DFT results

1. InLi4Na2Sb (R-3m, No. 166): GGA-PBEsol mean density of states in a window of roughly ±0.2 eV centred on EF 0.330 states/eV per atom
2. B19 IrW (Pmma, No. 51), (100)-oriented surface, 6.7 Å film: WC mean density of states in a window of roughly ±0.2 eV centred on EF 0.964 states/eV per atom
3. In2PSb (R3m, No. 160): GGA-PBE (remark: doubtful) mean density of states in a window of roughly ±0.2 eV centred on EF 0.046 states/eV per atom
4. Pt3V (Pm-3m, No. 221), (111)-oriented surface, 4.5 Å film: revPBE mean density of states in a window of roughly ±0.2 eV centred on EF 0.948 states/eV per atom, spin polarization ratio near the Fermi energy 21.97 %, max. atomic spin moment ms 0.267 μ_B
5. MoTiSi2 (P-6m2, No. 187), (010)-oriented surface, 8.8 Å film: GGA-PBE mean density of states in a window of roughly ±0.2 eV centred on EF 0.832 states/eV per atom
6. Ni2Mo2W (C2/m, No. 12), (100)-oriented surface, 11.9 Å film: GGA-PBE mean density of states in a window of roughly ±0.2 eV centred on EF 0.904 states/eV per atom
7. SnGe (C2/m, No. 12), (100)-oriented surface, 5.4 Å film: r2SCAN+rVV10 (remark: doubtful) mean density of states in a window of roughly ±0.2 eV centred on EF 0.434 states/eV per atom
8. NiAs-type CrTe (P63/mmc, No. 194), (10-10)-oriented surface, 14.0 Å film: GGA-PBEsol mean density of states in a window of roughly ±0.2 eV centred on EF 0.680 states/eV per atom, spin polarization ratio near the Fermi energy 41.90 %, max. atomic spin moment ms 3.251 μ_B
9. CuAu-type PtNi, (110)-oriented surface, 3.8 Å film: GGA-PBEsol mean density of states in a window of roughly ±0.2 eV centred on EF 1.586 states/eV per atom, spin polarization ratio near the Fermi energy -48.36 %, max. atomic spin moment ms 0.796 μ_B
10. C54 TiSi2 (Fddd), (100) surface, 9.5 Å film: GGA-PBEsol mean density of states in a window of roughly ±0.2 eV centred on EF 0.558 states/eV per atom
11. WTiC (P3m1, No. 156), (11-20)-oriented surface, 6.0 Å film: GGA-PBE mean density of states in a window of roughly ±0.2 eV centred on EF 0.895 states/eV per atom
12. B1 InN, (001)-oriented surface, 9.3 Å film: revPBE (remark: doubtful) mean density of states in a window of roughly ±0.2 eV centred on EF 0.055 states/eV per atom
13. CeRuPO (P4/nmm): GGA-PBE mean density of states in a window of roughly ±0.2 eV centred on EF 0.270 states/eV per atom, spin polarization ratio near the Fermi energy -4.02 %, max. atomic spin moment ms 1.014 μ_B
14. CrCoSi2 (P21, No. 4), (001)-oriented surface, 13.6 Å film: GGA-PBEsol mean density of states in a window of roughly ±0.2 eV centred on EF 0.683 states/eV per atom, spin polarization ratio near the Fermi energy -21.33 %, max. atomic spin moment ms 2.480 μ_B
15. FeSe (P4/nmm, No. 129): RPBE (remark: doubtful) mean density of states in a window of roughly ±0.2 eV centred on EF 0.756 states/eV per atom, mean Fermi speed 2.492 10⁵ m/s
16. Ni2GeSi, (100) film, about 9 Å thick, with V for the outermost Ge: GGA-PBE mean density of states in a window of roughly ±0.2 eV centred on EF 0.647 states/eV per atom, spin polarization ratio near the Fermi energy 42.64 %, max. atomic spin moment ms 2.214 μ_B